Simulation summary

1. MgO in Fm-3m, Ga on Mg's site next to Li on Mg's site, charge +1, spin 1/2, about Cs symmetry, nucleus: O with 6 Mg at 2.08 to 2.15 Å, 2.92 Å from the atom with the most spin, mean of 2 alike: HSE06 (remark: HSE06, which gave the structure, may spread the hole too far) isotropic part of the ¹⁷O hyperfine tensor -2.69 MHz, axial component of the ¹⁷O hyperfine tensor, (A∥ − A_iso)/2 -7.33 MHz, electric quadrupole interaction constant eQV_zz/h of O-17 -0.97 MHz, quadrupole asymmetry parameter 0.32, N↑ − N↓ in the atom's Voronoi cell 0.042 electrons, site-projected net spin of s character (PAW sphere) 0.001 electrons
2. theta-Al2O3, complex formed by substitutional nitrogen on the oxygen site and a missing aluminum atom (N_O–v_Al), charge 0, spin 1, on the Al site with 4 O at a mean 1.77 Å and the O site with 3 Al at a mean 1.83 Å, about Cs symmetry, nucleus: O with 1 N at 1.27 Å and 2 Al at 1.94 to 1.95 Å, 1.27 Å from the atom with the most spin: PBEsol on HSE06 geometries isotropic part of the ¹⁷O hyperfine tensor -18.4 MHz, axial component of the ¹⁷O hyperfine tensor, (A∥ − A_iso)/2 15.9 MHz, electric quadrupole interaction constant eQV_zz/h of O-17 -7.79 MHz, N↑ − N↓ in the atom's Voronoi cell 0.357 electrons
3. monoclinic ZrO2, substitutional nickel on the zirconium site (Ni_Zr), charge +2, spin 1, about C1 symmetry, nucleus: O with 1 Ni at 2.00 Å and 3 Zr at 2.19 to 2.66 Å, 2.93 Å from the atom with the most spin: r2SCAN on HSE06 geometries (remark: a lower, rearranged state exists; in a test radical the isotropic part was over 25% off the all-electron value) isotropic part of the ¹⁷O hyperfine tensor -8.65 MHz, axial component of the ¹⁷O hyperfine tensor, (A∥ − A_iso)/2 -7.37 MHz
4. polar orthorhombic HfO2 in Pca21, no. 29, complex formed by substitutional aluminum on the hafnium site and a missing oxygen atom (Al_Hf–v_O), charge 0, spin 1/2, on the O site with 4 Hf at a mean 2.18 Å, about C1 symmetry, nucleus: O with 4 Hf at 2.12 to 2.32 Å, 4.12 Å from the atom with the most spin: HSE06 (remark: the electron may be partly the host's own) isotropic part of the ¹⁷O hyperfine tensor -8.28 MHz, axial component of the ¹⁷O hyperfine tensor, (A∥ − A_iso)/2 -3.05 MHz, N↑ − N↓ in the atom's Voronoi cell 0.052 electrons, site-projected net spin of s character (PAW sphere) 0.001 electrons, PAW-sphere p spin population of the atom 0.010 electrons
5. beta-Ga2O3, substitutional selenium on the oxygen site (Se_O), charge +3, spin 1/2, on the O site with 3 Ga at a mean 1.91 Å, about C1 symmetry, nucleus: O with 1 Se at 1.78 Å and 2 Ga at 1.96 to 2.21 Å, 1.78 Å from the atom with the most spin: r2SCAN on HSE06 geometries (remark: this charge is never the stable one; in a test radical the isotropic part was over 25% off the all-electron value) isotropic part of the ¹⁷O hyperfine tensor -15.1 MHz, axial component of the ¹⁷O hyperfine tensor, (A∥ − A_iso)/2 -15.0 MHz
6. HfZrO4 in Pc, no. 7, complex formed by substitutional tungsten on the hafnium site and an interstitial hydrogen atom (W_Hf–H_i), polar orthorhombic phase, Hf and Zr in alternate (001) planes, charge -2, spin 1/2, about C1 symmetry, nucleus: O with 2 Zr at 2.11 to 2.26 Å, 1 Hf at 2.27 Å and 1 W at 2.29 Å, 2.29 Å from the atom with the most spin: HSE06 isotropic part of the ¹⁷O hyperfine tensor -7.97 MHz, axial component of the ¹⁷O hyperfine tensor, (A∥ − A_iso)/2 -2.52 MHz, electric quadrupole interaction constant eQV_zz/h of O-17 -1.63 MHz, quadrupole asymmetry parameter 0.67, N↑ − N↓ in the atom's Voronoi cell 0.023 electrons, site-projected net spin of s character (PAW sphere) 0.001 electrons